Simulation summary

PBE0-D3(BJ) run on gas-phase reaction Co(dmp)2 → Co(dmp) + dmp, dmp: 3-dimethylaminopropyl (remark: a ground state's spin is unsure) finished: Co-C distance to the leaving ligand in the reactant = 2.014 Å, Co-N distance to the leaving ligand in the reactant = 2.000 Å, total Wiberg-Mayer bond order to the leaving ligand = 0.85, Bader charge on the leaving ligand in the reactant = -0.40 e, electronic dissociation energy to unrelaxed fragments = 383 kJ/mol
PBE0-D3(BJ) run on gas-phase reaction Co(C2Me2)(CO)2(NO) → Co(CO)2(NO) + butyne, C2Me2: 2-butyne, butyne: 2-butyne finished: Co-C distance to the leaving ligand in the reactant = 2.127 Å, total Wiberg-Mayer bond order to the leaving ligand = 0.46, Bader charge on the leaving ligand in the reactant = 0.00 e, electronic dissociation energy to unrelaxed fragments = 146 kJ/mol
PBE0-D3(BJ) run on gas-phase reaction CoCp(CO)(PEt3) → CoCp(PEt3) + CO finished: Co-C distance to the leaving ligand in the reactant = 1.693 Å, total Wiberg-Mayer bond order to the leaving ligand = 1.12, relaxed force constant of the bond that breaks = 397 N/m, Bader charge on the leaving ligand in the reactant = -0.31 e, electronic dissociation energy to unrelaxed fragments = 177 kJ/mol
PBE0-D3(BJ) run on gas-phase reaction Co(CO)2(NO)(NH3) → Co(CO)(NO)(NH3) + CO finished: Co-C distance to the leaving ligand in the reactant = 1.796 Å, total Wiberg-Mayer bond order to the leaving ligand = 0.77, relaxed force constant of the bond that breaks = 237 N/m, Bader charge on the leaving ligand in the reactant = -0.22 e, electronic dissociation energy to unrelaxed fragments = 172 kJ/mol
PBE0-D3(BJ) run on gas-phase reaction Co(CF3)(CO)4 → Co(CF3)(CO)3 + CO finished: Co-C distance to the leaving ligand in the reactant = 1.796 Å, total Wiberg-Mayer bond order to the leaving ligand = 0.63, relaxed force constant of the bond that breaks = 236 N/m, Bader charge on the leaving ligand in the reactant = -0.07 e, electronic dissociation energy to unrelaxed fragments = 178 kJ/mol